Relaxed structures from a DFT study of interstitial In near the interface of amorphous HfO2 on amorphous InGaZn4O7

They can include metastable forms and reference structures, such as a clean host or a free molecule. Learned potentials proposed many of the starting structures, and made any amorphous part.

A periodic cell (Ga11Hf40In12O157Zn44, charge +2, net moment 1 μB), relaxed in HSE06:
264
Lattice="11 0 0 0 11 0 0 0 26.5684" pbc="T T T"
O 4.424 8.587 0.147
O 10.966 7.101 0.554
O 2.971 6.474 0.676
In 1.47 2.524 0.859
O 6.789 8.95 0.936
O 9.734 9.482 0.879
Zn 7.358 7.088 1.107
Zn 0.162 10.788 1.063
O 6.18 5.537 1.301
O 1.901 9.97 1.37
Zn 5.922 1.778 1.452
O 1.34 4.476 1.498
Zn 2.884 8.36 1.455
O 5.184 10.964 1.519
In 8.006 10.483 1.593
O 10.873 1.572 2.023
Zn 4.441 6.007 1.989
Zn 3.33 0.066 2.136
Zn 10.178 7.903 2.187
O 7.83 1.415 2.279
O 2.631 1.859 2.468
Zn 5.548 9.133 2.52
O 5.406 3.234 2.582
O 8.906 4.111 2.671
Zn 6.931 4.364 2.688
Ga 9.308 2.352 2.759
O 8.44 7.228 2.781
O 4.242 7.797 2.881
Zn 1.491 5.173 3.242
O 3.471 5.41 3.626
O 7.057 9.948 3.58
Zn 0.993 1.844 3.716
In 3.739 3.205 3.722
O 0.117 6.492 3.662
O 10.27 9.162 3.911
O 3.979 10.564 3.992
In 9.055 5.687 4.115
Zn 5.774 0.221 4.376
O 1.74 3.514 4.449
Zn 8.221 8.654 4.417
O 9.96 1.873 4.496
O 7.105 4.872 4.608
Ga 3.625 7.046 4.594
O 2.186 8.341 4.57
Zn 10.14 10.937 4.703
Ga 0.402 7.937 4.772
O 5.018 2.061 5.016
O 1.274 0.298 5.082
Ga 2.727 10.023 5.15
Zn 6.359 3.361 5.452
O 8.286 7.18 5.663
O 5.045 7.38 5.707
Zn 1.046 4.663 5.917
O 10.049 4.949 5.86
Zn 9.559 3.054 6.08
Zn 6.529 6.141 6.053
O 8.896 10.419 6.092
O 2.366 6.081 6.258
O 6 10.849 6.374
Ga 1.183 1.338 6.634
O 0.082 7.922 6.573
Zn 4.661 1.313 6.748
O 7.759 2.422 6.719
Zn 5.358 8.987 6.724
Ga 7.678 0.513 6.908
O 0.443 2.968 6.929
O 5.359 4.505 6.858
O 3.274 9.497 6.868
In 9.464 6.545 7.309
Zn 10.165 9.552 7.323
O 2.847 1.131 7.4
Zn 3.712 5.296 7.441
Zn 1.99 7.654 7.525
O 0.15 0.246 7.705
O 7.629 5.515 7.97
O 6.337 8.345 8.344
In 6.588 3.65 8.373
Ga 2.637 10.449 8.445
O 5.233 2.032 8.484
O 7.708 0.266 8.715
Zn 0.612 3.879 8.711
O 9.382 8.377 8.72
O 10.648 5.562 8.759
O 3.5 6.889 8.818
O 2.583 4.141 8.864
O 1.492 9.043 8.872
Zn 3.301 2.349 9.171
Ga 0.23 0.905 9.426
Zn 4.614 8.365 9.418
Zn 5.729 0.517 9.548
In 6.704 6.449 9.56
O 4.177 10.252 9.567
In 7.699 9.344 9.744
O 2.025 0.755 9.819
O 10.682 2.572 9.821
O 5.32 4.898 9.995
In 10.905 8.901 10.229
Zn 8.24 1.357 10.376
O 7.351 3.122 10.374
In 3.272 5.502 10.382
O 10.111 10.834 10.353
Ga 10.222 5.911 10.481
O 6.036 7.965 10.832
O 8.37 6.106 10.869
O 4.025 2.086 11.016
O 6.884 10.972 11.029
O 0.461 7.12 11.106
Zn 5.54 3.33 11.279
O 8.875 8.854 11.459
In 3.283 10.988 11.481
Zn 8.363 4.267 11.618
Zn 10.765 2.634 11.767
O 10.361 4.553 11.752
O 2.258 4.607 12.033
O 3.637 6.902 12.044
O 1.558 9.84 11.979
O 9.074 1.59 12.236
Zn 1.994 7.982 12.166
Zn 9.404 10.597 12.178
Zn 2.747 2.696 12.39
Zn 8.163 7.389 12.489
Ga 5.112 7.94 12.478
O 4.624 9.711 12.534
Zn 6.289 10.745 12.832
O 1.013 1.908 13.033
Zn 0.593 5.455 13.02
O 5.118 3.975 13.083
O 3.69 0.947 13.431
Zn 3.535 5.205 13.447
O 6.399 6.99 13.429
O 8.118 4.077 13.578
O 6.494 1.57 13.683
Zn 1.003 10.911 13.681
Ga 8.209 2.228 13.76
O 9.442 6.691 13.81
O 1.312 7.155 13.804
O 10.142 10.006 13.872
Zn 6.36 5.025 14.064
O 7.043 9.563 14.2
Zn 10.647 8.133 14.252
O 3.012 3.25 14.431
Hf 4.808 2.211 14.619
Zn 4.013 10.297 14.583
O 10.984 4.329 14.703
O 4.416 8.308 14.774
Hf 1.203 2.75 15.018
O 2.122 9.812 14.953
O 9.145 1.486 15.136
Hf 9.177 5.222 15.174
O 3.284 5.881 15.243
Hf 8.596 10.372 15.244
Hf 2.504 7.79 15.41
Hf 6.374 7.843 15.476
O 0.871 0.946 15.633
O 7.235 5.903 15.628
O 5.312 3.796 15.919
O 4.66 0.726 16.029
O 8.314 8.44 16.033
O 0.489 8.198 16.138
O 7.302 0.458 16.396
O 8.346 3.767 16.377
O 9.987 10.218 16.717
O 1.996 3.436 16.853
Hf 3.653 4.74 16.888
O 9.8 6.213 16.856
Hf 1.161 10.331 16.85
O 5.273 6.489 17.013
O 5.774 9.056 17.01
Hf 8.536 1.887 17.186
In 0.829 5.672 17.263
O 2.78 8.698 17.257
Hf 6.703 4.716 17.431
Hf 9.818 8.217 17.351
Hf 5.726 0.056 17.639
O 1.863 0.697 18.088
O 10.743 4.043 18.221
Hf 4.41 7.909 18.207
O 10.095 1.358 18.327
O 2.933 6.086 18.304
O 7.243 2.912 18.366
O 4.911 4.219 18.442
Hf 0.947 2.357 18.625
O 7.748 5.888 18.746
O 0.166 9.401 18.66
O 7.572 0.4 18.827
O 8.605 8.731 18.881
O 4.669 9.86 18.962
O 5.086 1.462 19.194
O 0.323 6.679 19.245
Hf 9.523 5.13 19.446
O 2.288 3.724 19.499
Hf 9.381 10.624 19.571
O 5.621 7.426 19.833
Hf 4.212 3.222 20.086
Hf 7.213 1.967 20.308
Hf 1.829 5.568 20.314
Hf 7.641 7.726 20.331
Hf 1.084 8.782 20.344
O 8.681 3.595 20.391
O 0.585 1.969 20.58
O 2.74 7.531 20.609
O 2.38 10.296 20.565
Hf 4.346 10.947 20.57
O 8.973 1.097 20.849
O 10.9 4.706 20.962
O 8.985 6.464 21.016
O 5.929 3.387 21.12
O 10.896 10.332 21.068
O 3.355 1.636 21.197
O 8.405 9.51 21.231
O 3.647 5.019 21.258
O 6.192 0.471 21.366
Hf 9.989 2.698 21.699
Hf 4.701 7.337 21.682
Hf 1.591 0.702 21.885
O 4.689 9.432 21.903
O 0.046 7.95 22.016
O 6.704 8.021 22.174
O 1.469 5.905 22.399
O 5.824 5.872 22.626
Hf 10.196 5.915 22.63
O 7.91 2.516 22.673
Hf 9.899 9.805 22.845
Hf 6.54 10.065 22.766
O 10.849 1.151 22.974
O 1.77 3.238 22.982
Hf 6.582 4.042 23
O 1.661 9.728 23.037
Hf 3.008 4.641 23.219
O 10.315 3.921 23.315
O 3.612 7.254 23.385
O 8.286 5.445 23.474
Hf 1.598 7.718 23.464
O 8.298 10.819 23.559
O 4.676 3.454 23.654
O 8.934 8.146 23.716
O 2.354 0.982 23.826
Hf 7.125 7.064 24.091
O 5.765 0.556 24.195
Hf 0.586 2.447 24.526
O 0.023 6.706 24.5
O 6.093 8.867 24.524
Hf 7.799 1.451 24.682
O 10.793 9.645 24.737
Hf 4.085 1.858 24.878
O 2.515 5.636 24.913
O 7.225 3.525 24.985
Zn 9.172 4.057 25
O 9.577 2.037 25.144
Hf 1.866 10.412 25.059
O 5.624 6.078 25.23
O 2.184 8.384 25.286
Hf 3.941 7.132 25.499
O 2.448 2.892 25.61
Hf 9.883 8.083 25.664
O 3.713 10.998 25.745
O 0.036 4.056 25.815
O 8.202 7.027 25.899
O 0.847 0.88 26.068
Hf 5.59 10.145 26.099
O 7.321 0.332 26.307
Zn 5.933 4.369 26.268
O 5.163 2.555 26.372
Hf 1.132 5.631 26.439

A periodic cell (Ga11Hf40In12O157Zn44, charge +1), relaxed in HSE06:
264
Lattice="11 0 0 0 11 0 0 0 26.5684" pbc="T T T"
O 4.427 8.59 0.144
O 10.985 7.11 0.553
O 2.969 6.48 0.677
In 1.489 2.527 0.839
O 6.795 8.951 0.934
O 9.74 9.488 0.892
Zn 0.168 10.794 1.05
Zn 7.366 7.087 1.102
O 6.183 5.537 1.307
Zn 5.927 1.777 1.441
Zn 2.884 8.363 1.448
O 1.899 9.968 1.391
O 1.344 4.476 1.477
O 5.19 10.964 1.524
In 8.009 10.487 1.588
O 10.881 1.582 2.016
Zn 4.443 6.014 1.985
Zn 3.336 0.065 2.132
Zn 10.179 7.906 2.181
O 7.835 1.417 2.282
O 2.638 1.863 2.458
Zn 5.552 9.132 2.51
O 5.416 3.223 2.592
O 8.909 4.112 2.677
Zn 6.933 4.363 2.69
Ga 9.315 2.352 2.756
O 8.443 7.228 2.782
O 4.244 7.799 2.883
Zn 1.489 5.169 3.223
O 3.47 5.41 3.62
O 7.057 9.947 3.579
Zn 0.997 1.841 3.706
In 3.74 3.205 3.72
O 0.117 6.486 3.663
O 10.268 9.158 3.918
O 3.972 10.568 3.995
In 9.052 5.689 4.119
Zn 5.77 0.215 4.375
O 1.737 3.515 4.438
Zn 8.221 8.656 4.42
O 9.96 1.869 4.495
O 7.103 4.869 4.613
Ga 3.622 7.044 4.594
O 2.183 8.338 4.571
Zn 10.135 10.934 4.711
Ga 0.4 7.931 4.773
O 5.01 2.058 5.021
O 1.271 0.299 5.082
Ga 2.722 10.021 5.15
Zn 6.354 3.355 5.455
O 8.281 7.18 5.665
O 5.041 7.376 5.71
Zn 1.04 4.662 5.909
O 10.041 4.948 5.863
Zn 9.553 3.051 6.08
Zn 6.524 6.136 6.062
O 8.89 10.412 6.098
O 2.361 6.077 6.255
O 5.993 10.843 6.372
Ga 1.174 1.337 6.635
O 0.075 7.915 6.574
O 7.753 2.416 6.718
Zn 5.345 8.983 6.735
Zn 4.652 1.303 6.75
Ga 7.67 0.506 6.914
O 0.44 2.971 6.923
O 5.345 4.498 6.855
O 3.266 9.496 6.869
In 9.454 6.547 7.318
Zn 10.165 9.547 7.339
O 2.836 1.126 7.404
Zn 3.7 5.291 7.448
Zn 1.978 7.649 7.53
O 0.127 0.257 7.701
O 7.611 5.519 7.964
In 6.566 3.651 8.379
O 6.323 8.344 8.351
Ga 2.624 10.444 8.45
O 5.222 2.023 8.483
O 7.692 0.26 8.721
Zn 0.603 3.877 8.713
O 9.375 8.374 8.729
O 10.634 5.556 8.763
O 3.483 6.891 8.819
O 2.573 4.137 8.859
O 1.459 9.05 8.857
Zn 3.288 2.344 9.174
Ga 0.21 0.902 9.428
Zn 4.603 8.361 9.441
Zn 5.701 0.516 9.568
In 6.693 6.447 9.568
O 4.155 10.246 9.571
O 2.004 0.746 9.823
O 10.667 2.572 9.816
In 7.687 9.341 9.755
O 5.304 4.892 9.98
In 10.904 8.906 10.261
Zn 8.212 1.355 10.38
O 7.332 3.123 10.37
In 3.258 5.503 10.387
O 10.091 10.835 10.358
Ga 10.212 5.905 10.489
O 6.023 7.955 10.841
O 8.359 6.102 10.868
O 4.013 2.074 11.011
O 6.861 10.97 11.037
O 0.452 7.111 11.108
Zn 5.523 3.328 11.286
O 8.864 8.849 11.464
In 3.249 10.976 11.501
Zn 8.34 4.268 11.628
Zn 10.735 2.616 11.771
O 10.342 4.539 11.75
O 2.237 4.608 12.015
O 3.626 6.897 12.04
O 1.52 9.804 11.967
O 9.033 1.59 12.236
Zn 1.982 7.954 12.198
Zn 9.371 10.6 12.187
Zn 2.714 2.686 12.366
Zn 8.145 7.387 12.5
Ga 5.094 7.934 12.501
O 4.602 9.7 12.511
Zn 6.238 10.768 12.845
O 0.992 1.869 13.004
Zn 0.572 5.422 13.031
O 5.106 3.978 13.07
O 3.671 0.918 13.442
O 6.393 6.987 13.432
Zn 3.51 5.177 13.468
O 8.092 4.079 13.576
O 6.45 1.59 13.695
Zn 0.985 10.883 13.693
Ga 8.171 2.232 13.768
O 9.442 6.671 13.797
O 1.302 7.105 13.826
O 10.114 9.994 13.871
Zn 6.313 5.017 14.096
Zn 10.633 8.122 14.246
O 7.019 9.579 14.185
O 2.969 3.245 14.339
Hf 4.764 2.237 14.646
Zn 3.987 10.285 14.605
O 10.961 4.296 14.711
O 4.399 8.299 14.76
Hf 1.197 2.72 15.018
O 2.111 9.764 14.953
O 9.136 1.481 15.118
Hf 9.154 5.213 15.173
Hf 8.566 10.375 15.239
O 3.4 5.868 15.261
Hf 2.488 7.725 15.444
Hf 6.341 7.836 15.484
O 0.845 0.9 15.596
O 7.224 5.897 15.621
O 5.25 3.811 15.927
O 4.627 0.733 16.036
O 8.296 8.435 16.008
O 0.434 8.247 16.114
O 8.317 3.75 16.348
O 7.279 0.486 16.378
O 9.921 10.246 16.75
O 2.071 3.274 16.809
Hf 1.137 10.306 16.835
O 9.761 6.215 16.864
Hf 3.559 4.813 17.014
O 5.312 6.525 17.026
O 5.78 9.097 16.983
In 0.815 5.701 17.131
Hf 8.542 1.883 17.176
Hf 9.784 8.223 17.337
O 2.771 8.656 17.266
Hf 6.682 4.711 17.418
Hf 5.716 0.069 17.626
O 1.845 0.66 18.078
O 10.737 4.025 18.174
Hf 4.434 7.909 18.231
O 10.11 1.367 18.319
O 7.255 2.911 18.359
O 4.93 4.202 18.439
Hf 0.977 2.362 18.571
O 3.19 6.202 18.578
O 0.151 9.399 18.645
O 7.753 5.867 18.745
O 7.587 0.405 18.81
O 8.599 8.733 18.889
O 4.676 9.873 18.968
O 5.104 1.465 19.204
O 0.375 6.72 19.286
O 2.336 3.772 19.391
Hf 9.554 5.127 19.408
Hf 9.396 10.636 19.538
O 5.654 7.463 19.867
Hf 4.227 3.228 20.081
Hf 7.231 1.974 20.292
Hf 1.895 5.618 20.265
Hf 7.667 7.726 20.346
Hf 1.069 8.78 20.34
O 8.696 3.602 20.376
O 0.624 1.986 20.55
O 2.394 10.299 20.571
Hf 4.364 10.95 20.576
O 8.994 1.108 20.829
O 2.703 7.569 20.806
O 10.92 4.69 20.93
O 9.004 6.448 21.012
O 10.902 10.338 21.045
O 5.948 3.392 21.112
O 3.369 1.648 21.184
O 8.415 9.521 21.245
O 3.653 4.976 21.286
O 6.216 0.474 21.364
Hf 10.022 2.709 21.655
Hf 4.729 7.356 21.706
Hf 1.603 0.718 21.863
O 4.715 9.443 21.923
O 0.035 7.95 22.015
O 6.733 8.027 22.195
O 1.466 5.871 22.404
O 5.861 5.881 22.631
Hf 10.236 5.899 22.594
O 7.923 2.523 22.675
Hf 9.938 9.829 22.848
Hf 6.589 10.066 22.753
O 1.756 3.184 22.948
O 10.855 1.139 22.961
Hf 6.588 4.042 22.99
O 1.602 9.736 23.026
Hf 2.982 4.597 23.213
O 10.331 3.908 23.293
O 3.653 7.25 23.409
Hf 1.64 7.711 23.404
O 8.323 5.452 23.492
O 4.682 3.448 23.645
O 8.324 10.841 23.56
O 8.943 8.185 23.739
O 2.391 0.957 23.807
Hf 7.155 7.069 24.101
O 5.778 0.567 24.198
Hf 0.573 2.443 24.514
O 0.056 6.729 24.484
O 6.123 8.88 24.53
Hf 7.807 1.463 24.673
O 10.787 9.694 24.774
Hf 4.098 1.846 24.866
O 2.539 5.62 24.912
O 7.221 3.529 24.982
Zn 9.173 4.082 24.968
Hf 1.866 10.408 25.036
O 9.581 2.051 25.152
O 5.648 6.093 25.246
O 2.198 8.387 25.246
Hf 3.95 7.126 25.498
O 2.447 2.895 25.572
Hf 9.909 8.092 25.648
O 0.04 4.072 25.789
O 3.717 10.997 25.751
O 8.231 7.028 25.911
O 0.863 0.888 26.065
Hf 5.597 10.146 26.089
O 7.319 0.347 26.311
Zn 5.934 4.373 26.262
O 5.149 2.567 26.377
Hf 1.137 5.64 26.415
